Calculated properties

Calculations on LaYAl2O6 (lanthanum yttrium aluminum oxide) in I-42m (under biaxial strain of +0.8% in the (001) plane) with GGA-PBEsol (remark: doubtful) yield a hole mass (harmonic mean over directions) of 1.125 m_e.